| Crystal | Case | Functional | Remark | Nuclear quadrupole coupling constant C_Q of ¹⁷O [MHz] | EFG asymmetry parameter η |
|---|---|---|---|---|---|
| low-density amorphous InGaZnO4 (4.75 g/cm³) | O atom (neighbours Ga at 1.79 Å (which has 4 O), In at 2.09 Å (5 O), In at 2.21 Å (4 O); 2.82 Å from the defect) at an O vacancy (charge 0; the missing O was bonded to 1 In, 1 Ga and 1 Zn; nearest metals In at 1.5 Å, Zn at 1.7 Å, Ga at 2.7 Å, Zn at 2.9 Å and Zn at 3.5 Å) | DFT-r2SCAN | such values missed their lab check; a learned potential made the glass; includes a lasting rearrangement of the glass | 4.54 | 0.57 |